Computed values

InGaZnO4 (amorphous, quench rate = 3 K/ps), O atom (bonded to 1 Ga and 3 Zn; 3.75 Å from the defect) at an O vacancy (charge +2; the missing O was bonded to 1 In, 1 Ga and 2 Zn; nearest metals Zn at 2.1 Å, In at 2.2 Å, Zn at 2.3 Å, Ga at 2.6 Å and Ga at 3.6 Å) by LAK on r2SCAN geometries (remark: such values missed their lab check; a learned potential made the glass; includes a lasting rearrangement of the glass) → C_Q(¹⁷O) 1.85 MHz